{"compound": "CuAgSbO3", "space_group": "Pc", "method": "r²SCAN", "static k value": 15.0}
{"compound": "ordered Cd0.75Hg0.25Te", "space_group": "Pmm2", "method": "PET-OMat-S (machine-learned potential)", "volume [A^3/atom]": 36.5}